DFT results

With DFT-r2SCAN, we obtain for WTc3O12 in Im-3m a net magnetic moment of 0.00 μB/atom.